Calculated properties

* Co1 Ge2 Ir1 Lu1 (I-4m2), -0.75% biaxial strain parallel to (001): rev-vdW-DF2 density of states within about 0.2 eV of the Fermi level 0.415 states/eV per atom, energy relative to the unstrained cell 1.369 meV/atom, mean in-plane stress, positive in tension -1.906 GPa
* RhPd2Sn (P4/mmm), on the lattice of RhNi2Sn: r2SCAN+rVV10 density of states within about 0.2 eV of the Fermi level 0.758 states/eV per atom, mean Fermi velocity 3.567 10⁵ m/s
* Mo3 Nb2 Ta1 (Cmmm): HSE06 hybrid DFT density of states within about 0.2 eV of the Fermi level 0.534 states/eV per atom
* Ru3Si2 (P-3m1): HSE06 hybrid DFT density of states within about 0.2 eV of the Fermi level 0.814 states/eV per atom